Calculated properties

| formula | symmetry | system | theory | remark | electron effective mass [m_0] |
|---|---|---|---|---|---|
| W3Mo2S6Se4 | Cm, No. 8 | sheet, 1L | HISS | - | 0.33 |
| Ca4GeTe3Se2 | P1 | - | r2SCAN | doubtful | 0.45 |